compound & symmetry & functional & result \\
\hline
Ti2IrAl3 & #194 & r2SCAN & ε2 at 3 eV excluding the intraband (Drude) term 12; ε2 at 5 eV excluding the intraband (Drude) term 9.9 \\
Ti5PtSb3 & #193 & r2SCAN & ε2 at 3 eV excluding the intraband (Drude) term 12; ε2 at 5 eV excluding the intraband (Drude) term 11 \\
Ti2VCu & #123 & r2SCAN & ε1 at 633 nm 5.4; Im(ε) at 633 nm 20 \\
Ba2MnSe2F2 & #115 & r2SCAN shifted to the HSE06 gap & optical absorption edge at 1 μm⁻¹ (direct transitions only) 3.32 eV; calculated absorption onset energy minus bandgap 0.11 eV; optical absorption edge at 10 μm⁻¹ (direct transitions only) 3.66 eV; α_dir(589 nm) 0.00 per μm; ideal solar cell efficiency for a 0.5 μm thick absorber with direct absorption only 2.0 % \\